| formula | space group | lab value | functional | result |
|---|---|---|---|---|
| monoclinic K2Se4UY | P2/m | - | r²SCAN+rVV10 shifted to the HSE06 gap | optical absorption coefficient for vertical transitions at a wavelength of 589 nm 4.3 per μm; photovoltaic efficiency limit of a 0.5 μm film from direct optical transitions 25.7 % |
| trigonal Au4In3Sb3 | P3m1 | - | r2SCAN | unscreened Drude plasma energy 4.50 eV; lowest bare plasma energy over all polarisations 4.24 eV; lowest volume plasmon energy E_p 12.03 eV; Q_LSP (−ε′/ε″) at 633 nm 0.67; solar absorptivity of the opaque material 27 %; visible light transmission (VLT) through a 10 nm film 18 % |
| orthorhombic Al3HfIr2NiSc2 | Amm2 | - | r2SCAN | bulk modulus B_0 147 GPa |
| hexagonal Bi3Zn3Zr10 | P-62m | - | r2SCAN | lightness (L*) 77; a* -1; CIELAB b* (+ yellow, − blue) 8; CIE 1976 a,b chroma 8 |
| monoclinic Cl2Ni2O3Te | P21/m | - | r²SCAN+U+rVV10 | occupation n_3d per Ni atom 8.2; centroid of the occupied Ni 3d PDOS (E_VBM = 0) -3.23 eV; occupation n_5s per Te atom 1.4; centroid of the occupied Te 5s PDOS (E_VBM = 0) -8.45 eV; occupation n_5p per Te atom 1.9; centroid of the occupied Te 5p PDOS (E_VBM = 0) -4.55 eV |
| orthorhombic AlPtSr | Pnma | - | r2SCAN | minimum platinum–aluminum bond distance d_min 2.56 Å; minimum strontium–platinum bond distance d_min 3.13 Å |
| triclinic C11H11ClN2O2S | P-1 | - | r²SCAN + spin-orbit coupling | E_g (r2SCAN+SOC) 3.17 eV |
| alpha-O7Si2Y2 | - | - | r2SCAN | mean Bader charge on yttrium atoms 2.32 e; mean Bader charge on silicon atoms 3.31 e; mean Bader charge on oxygen atoms -1.61 e |
| tetragonal IrPdV2 | P4/mmm | - | r2SCAN | plasma energy ħω_p 4.52 eV; Fermi velocity v_F (rms) 3.86 ×10⁵ m/s; product of electrical resistivity ρ and carrier mean free path λ 11.0 ×10⁻¹⁶ Ω m²; min. plasma freq. 3.95 eV; ħω_p (max) 4.78 eV; electrical resistivity times electron mean free path (ρ·λ) for transport along the best axis 9.78 ×10⁻¹⁶ Ω m² |
| tetragonal CoFe2Rh | P4/mmm | - | r2SCAN | shear modulus 94.2 GPa; Young's modulus of elasticity 245 GPa; Poisson's ratio ν 0.30; calculated density 9.14 g/cm³; bulk modulus (K) 203 GPa; A^U 0.86 |
| monoclinic La6SSb3Se2 | C2/m | - | r²SCAN+rVV10 | minimum lanthanum–sulfur bond distance d_min 3.03 Å; minimum lanthanum–selenium bond distance d_min 3.10 Å; minimum lanthanum–antimony bond distance d_min 3.17 Å |
| BaAl4O7 | Pnma | - | r²SCAN + spin-orbit coupling | magnitude of the valence-band spin splitting 0.00 meV; valence-band spin-splitting strength α_v 0.00 eV Å; conduction-band spin splitting Δ_c 0.00 meV; CB spin-splitting coefficient α 0.00 eV Å |
| rhombohedral Br12FeLa7 | R-3 | - | r²SCAN+rVV10 | cell volume per atom 34.2 A^3/atom |
| orthorhombic CoCuRuTa | Pmmm | - | r2SCAN | log-log slope of magnetic moment versus volume 1.80; bulk modulus (K) 225 GPa |
| tetragonal Co2GeMn | P4/mmm | Co2GeMn (L21, Fm-3m): saturation magnetisation = 1.259 T | r²SCAN + spin-orbit coupling | spin-only saturation magnetization μ₀M_s 1.26 T |
| orthorhombic ordered La2In0.75Ga0.25 | Cmc21 | - | r2SCAN | DOS(E_F) 0.98 per eV per atom |
| monoclinic CrCuKSe3 | P21/m | - | r2SCAN | avg. Bader vol. (K) 21.5 Å³; avg. Bader vol. (Cu) 12.8 Å³; avg. Bader vol. (Cr) 10.7 Å³; avg. Bader vol. (Se) 31.0 Å³ |
| CoPt2 | I4/mmm | - | r2SCAN | shear modulus 98.9 GPa; Young's modulus of elasticity 261 GPa; Poisson's ratio ν 0.32; calculated density 17.7 g/cm³; bulk modulus (K) 239 GPa; A^U 0.67 |
| orthorhombic CoCs2Pd2S4 | Fmmm | - | r²SCAN+rVV10 | occupation n_5p per Cs atom 6.0; centroid of the occupied Cs 5p PDOS (E_VBM = 0) -9.01 eV; occupation n_3d per Co atom 7.7; centroid of the occupied Co 3d PDOS (E_VBM = 0) -1.83 eV; occupation n_4d per Pd atom 8.9; centroid of the occupied Pd 4d PDOS (E_VBM = 0) -3.13 eV |
| cubic AuBa2Pd | Fm-3m | - | r2SCAN | mean Bader charge on barium atoms 1.20 e; mean Bader charge on palladium atoms -1.25 e; mean Bader charge on gold atoms -1.15 e |
| Tl2HfBr2Cl4 | C2/m | - | r²SCAN+rVV10 | occupation n_6s per Tl atom 2.0; centroid of the occupied Tl 6s PDOS (E_VBM = 0) -2.95 eV; occupation n_6p per Tl atom 0.7; occupation n_5d per Hf atom 2.4; occupation n_4p per Br atom 5.3; centroid of the occupied Br 4p PDOS (E_VBM = 0) -1.29 eV |
| tetragonal KLiPa2Se5 | I4/mcm | - | r²SCAN+rVV10 | hull distance 0.0 meV/atom; atomisation energy per atom 4.93 eV atom⁻¹; calculated density 6.62 g/cm³; formation enthalpy with spin-orbit coupling -1.625 eV atom⁻¹ |
| TaNi4Ir | F-43m | - | r2SCAN | size of the spin moment per nickel atom with spin-orbit interaction included 0.40 Bohr magnetons; size of the spin moment per iridium atom with spin-orbit interaction included 0.24 Bohr magnetons; net spin magnetic moment including spin–orbit interaction 1.61 μB per formula unit |
| monoclinic Mn4O15Sr7 | P21/c | - | r²SCAN+U | cell volume per atom 13.1 A^3/atom |
| monoclinic Ge2O7Y2 | C2/m | - | r2SCAN | energy offset between the first and second valence bands 0.03 eV |
| monoclinic Ca2Rb2Se6U | C2/m | - | r²SCAN+rVV10 | cell volume per atom 32.6 A^3/atom |
| Rh4Sn3P | Pm | - | r2SCAN | C_abs/V of a small sphere in water (400–700 nm) 14 μm²/μm³; C_abs/V of a small sphere in water (700–1350 nm) 4.5 μm²/μm³ |
| tetragonal AuZn4 | I4/m | - | r2SCAN | Re(ε) at 633 nm -27; imaginary part of the dielectric function at 633 nm 20 |
| monoclinic BiLa6P2S3 | C2/m | - | r²SCAN+rVV10 | reflectance (λ = 450 nm) 28 %; reflectance (λ = 550 nm) 26 %; reflectance (λ = 633 nm) 21 %; reflectance (λ = 650 nm) 19 % |
| cubic MoZn7 | Fm-3m | - | r2SCAN | formation enthalpy -0.02 eV atom⁻¹ |
| cubic FeMnSbTi | F-43m | - | r2SCAN | magnetic moment 1.08 Bohr magnetons per atom |
| tavorite FLiO4PV | - | - | r²SCAN+U | C44 65.0 GPa; C55 57.0 GPa; C66 47.0 GPa; C14 2.0 GPa; C15 3.9 GPa; C16 -13.0 GPa |